First-principles data

Compound	Symmetry	Functional	Magnetic moment [μ_B/atom]
ordered Hg0.375Zn0.625Se	Pm, #6	r²SCAN	0.00